Calculated properties

formula	space group	functional	computed direct band gap [eV]
CsMgF3	#221	GW (G₀W₀@LDA)	10.64